First-principles data

According to a mean-field microkinetic model on RPBE//rev-vdW-DF2 (worse than guessing on published processes), the Ru(tmm)(CO)3/N2H4 thermal ALD process for Ru on Ru(10-11) (doses: 10 Pa for 2 s then 100 Pa for 10 s, with 5 s purges, tmm: trimethylenemethane) (remark: this model missed its lab check; the model has no sink for the precursor's carbon, so any that stays limits growth; self-limited growth) has a net Ru gain per ALD cycle at a substrate temperature of 400 °C of 0.93 atoms/nm². At the r2SCAN with semicore states level, a Zn atom (bonded to 4 O at 1.90 to 2.05 Å) in In-Ga-Zn oxide (amorphous, 1:1:2 metal atomic ratio) (melt-quench model no. 3, without defects) (remark: such values missed their lab check; a learned potential made the glass) shows a C_Q(⁶⁷Zn) of -18.8 MHz.